BaRu2Ge2 (barium ruthenium germanide) in Fddd, isolated As solute atom by r2SCAN (remark: it replaces Ge; with a chemical potential of -1.17 eV for the replaced atom) → heat of solution from its element -1.85 eV
AgLa2OP2 in C2/m, self-trapped electron polaron by r2SCAN (remark: no self-trapped carrier was found) → trapping energy 0.00 eV
intermetallic La6SnBi in P4/mmm, (100) surface, outermost layer La2SnBi, subsurface 4 La by r2SCAN → work function 2.64 eV
Ni7Si8 (nickel silicide) in P2/m, (100) surface, outermost layer half a plane of Ni, subsurface Ni and Si by r2SCAN → tensile surface stress averaged over directions -0.4 N/m
wurtzite ZnO in P63mc, Cl on O's site next to Cl on O's site by PBE0 → binding energy (positive if they attract) (Cl_O(+1) + Cl_O(+1) → Cl_O–Cl_O(+2)) -0.49 eV
Au2Sb3Xe2F19 in P-1, (010) surface, ending in half a plane of F over Xe by r2SCAN+rVV10 → surface energy 0.27 J/m²
AgBi2ClSe3 in P2_1/m, fluorine atom occupying a selenium lattice site (F_Se), site 2e, (x, y, z) = (0.69, 0.25, 0.59), μ limit with the lowest defect E_form by r2SCAN+rVV10 with HSE06 band edges → formation energy with Fermi level in mid gap 0.46 eV
parawollastonite (calcium metasilicate) in P2_1/c, (10-2) surface, outermost layer O (out of Ca2O), subsurface 2 Ca (out of Ca2O) and O, from the bulk band edges by r2SCAN → electron affinity 0.45 eV